First-principles data

HfNb$_{2}$N [P4/nmm], +2% equibiaxial strain in (001) / r²SCAN+SOC / average volume per atom 15.4 Å3/atom
Na2MgSiSe4 [I-42m] / PBEsol / average volume per atom 22.6 Å3/atom
HfTi$_{4}$S$_{10}$ [C2/m], -1.6% equibiaxial strain in (001) / r²SCAN+rVV10 / lowest zone-center optical phonon frequency (negative if imaginary) -76.02 cm-1
Sb$_{2}$Ga$_{2}$PAs$_{3}$ [Pmm2] / MS-B86bl / electronic DOS in a window of about ±0.2 eV centered on the Fermi energy 0.467 states/eV per atom